Computed values

formula	case	functional	remark	equilibrium charge state for EF = E_VBM of 4H-SiC [e]	stable charge state for EF at the 4H-SiC conduction band minimum [e]
N_Si near the nitrided SiO2/4H-SiC(11-20) heterointerface	2.3 Å into the 4H-SiC from interface 1	DFT (r2SCAN)	one site in one model; shallow levels aren't counted; includes a wider rearrangement of the stack	1	0.00